{"formula": "SnC5Si2", "sg": "Amm2", "xc": "PBEsol", "ΔH_f [eV per atom]": 1.0}
{"formula": "TiMoCN", "sg": "P-3m1", "xc": "PET-MAD-S 1.6 (machine-learned potential)", "ΔH_f [eV per atom]": -0.8}
{"formula": "Nb6WAl", "sg": "Pm-3", "xc": "PET-MAD-S 1.6 (machine-learned potential)", "ΔH_f [eV per atom]": -0.1}
{"formula": "CsRb2InCl4", "sg": "P2/m", "xc": "SCAN+rVV10", "ΔH_f [eV per atom]": -1.9}
{"formula": "BaCdPH", "sg": "P6_3mc", "xc": "PBEsol", "ΔH_f [eV per atom]": -0.7}
{"formula": "Mg2AuRh", "sg": "Fm-3m", "xc": "HSE06", "remark": "doubtful: it includes the strain energy of another functional's geometry", "ΔH_f [eV per atom]": -0.6}
{"formula": "LaSbO4", "sg": "I4_1/a", "xc": "r2SCAN+D3(BJ)", "ΔH_f [eV per atom]": -2.6}
{"formula": "Sc3AuIn2Al3", "sg": "P-62m", "xc": "LDA+SOC", "remark": "doubtful: it includes the strain energy of another functional's geometry", "ΔH_f [eV per atom]": -0.6}
{"formula": "Ba2BO3Br", "sg": "P-3m1", "xc": "optB88-vdW", "remark": "doubtful: it includes the strain energy of another functional's geometry", "ΔH_f [eV per atom]": -3.0}
{"formula": "ScGaAl2N4", "sg": "P3m1", "xc": "PET-OMat-S (machine-learned potential)", "ΔH_f [eV per atom]": -1.2}
{"formula": "Mg2Zn3CdS2Se4", "sg": "P1", "xc": "PET-OMat-S+D3(BJ) (machine-learned potential)", "ΔH_f [eV per atom]": -0.9}
{"formula": "BeAg2SnTe4", "sg": "I-4", "xc": "PBEsol", "ΔH_f [eV per atom]": -0.1}